(10-10) CsVI3 surface (P63/mmc), 20.7 Å film; PBEsol+U (remark: not the ground state); maximum site-projected spin moment 2.718 μ_B
BaMg8Al4 (I4/mmm), Ca_{Mg} center (10-fold site), 1 in 32; PBEsol; substitution energy 0.24 eV
Mg2RhSi (P63/mmc), (11-20) surface, 10.4 Å film; rev-vdW-DF2; calculated band gap 0.00 eV
IrBi2O6 (Pc), Sn_{Bi} center (site 2 of 2), 12.5% Sn; r²SCAN; ⟨d⟩ from the doped site to its 6 NNs 2.085 Å
Ba2Pd3AgIn4 (C222), neutral V_{Pd} center (4-fold site), 30-atom cell, from the pure elements; AM05 (remark: doubtful: it includes the strain energy of another functional's geometry); defect formation enthalpy ΔH_f 1.10 eV
Sn3Si5 (P3m1); PBEsol; N(E) within ~0.4 eV of E_F 0.219 states/eV per atom
huntite-type TmAl3B4O12; HSE06; calculated E_LUMO − E_HOMO 4.615 eV; maximum site-projected spin moment 1.963 μ_B
CaTiSb2 (R3m), Sc_{Ca} center, 1 in 7; PBEsol; N(E) within ~0.4 eV of E_F 0.567 states/eV per atom
(001) ScIrO4 surface (P21/c), 10.5 Å film; r²SCAN; surface energy σ 1.38 J m-2
Sc4AuSe3 (P2/c), neutral V_{Au} center, 32-atom cell, from the pure elements; PET-OMat-S (machine-learned potential); defect formation enthalpy ΔH_f 1.92 eV
Ge2SnSiO8 (Imm2); rigid-ion Morse (force field); G_H 74.98 GPa; isotropic Young's modulus in the Voigt–Reuss–Hill (VRH) scheme 205.4 GPa; max. Γ phonon freq. (computed cell) 997.6 cm^-1; E_mix (ref. GeSiO4 and GeSnO4, both I41md) 24.26 meV per atom; Poisson's ratio (Voigt–Reuss–Hill average) 0.370; speed of sound (longitudinal, polycrystalline) 7.807 km/s
(100) CaMnFeSi2 surface (I-4m2), 5.8 Å film; BLYP; N(E) within ~0.2 eV of E_F 0.691 states/eV per atom; spin polarization ratio near the Fermi energy -26.94 %; maximum site-projected spin moment 3.112 μ_B
MgInAl (P4/nmm); PBEsol; N(E) within ~0.2 eV of E_F 0.478 states/eV per atom
Ba2IrNiZn6 (R-3m), (11-20) surface, 13.2 Å film; r²SCAN; mean distance to the closest neighbouring atom 2.552 Å; geometric slab thickness excluding atomic radii 12.17 Å; separation of the closest pair of atoms 2.304 Å
Ta2WSe2Te4 (P3m1), neutral V_{Ta} center (site 2 of 2), 36-atom cell; rev-vdW-DF2 (remark: doubtful: the cells may differ in a second way, such as a distortion that only some of them made, so their differences needn't come from the stated change); N(E) within ~0.4 eV of E_F 0.451 states/eV per atom
CaIn6Sn (P4/mmm), neutral In vacancy (site 2 of 2), 32-atom cell, from the pure elements; TM (remark: doubtful: it includes the strain energy of another functional's geometry); defect formation enthalpy ΔH_f 0.97 eV
Rh2NiGe (Fm-3m); PBEsol (remark: without LO-TO splitting); highest-frequency Γ mode without LO–TO splitting 231 cm^-1
TaTi3P4 (C2); SOGGA (remark: doubtful: it includes the strain energy of another functional's geometry); formation energy per atom -1.08 eV atom⁻¹
KRb3AuBr2Cl (Pm); PET-OMAD-S (machine-learned potential); incompressibility 14 GPa
Sc2HfZr4Ti (P4/mmm); r2SCAN+D3(BJ); N(E) within ~0.4 eV of E_F 1.407 states/eV per atom
(001) Zr8Cu surface (I4/mmm), 6.3 Å film; MEAM (force field); surface energy σ 2.42 J m-2
InAl2PSb2 (Cm); HSE06; volume per atom 28.0 A^3/atom
Sn2Ge3Te5 (Cm); optB88-vdW; calculated largest energy gap near the Fermi level 0.517 eV; calculated E_LUMO − E_HOMO 0.517 eV
(10-10) Ti5Si surface (R32), 8.6 Å film; BEEF-vdW (remark: doubtful: it includes the strain energy of another functional's geometry); surface energy σ 2.09 J m-2